According to r2SCAN, HfCrRuAl (F-43m) (+1.6% biaxial strain in the (111) plane) has a lattice constant a of 6.329 Å, a density of 9.397 g/cm³, a mean distance to the nearest neighbour of 2.691 Å, a shortest distance from Ru to its first shell of neighbours of 2.682 Å, a longest distance from Ru to its first shell of neighbours of 2.760 Å and a strain normal to the (111) plane of -0.783 %.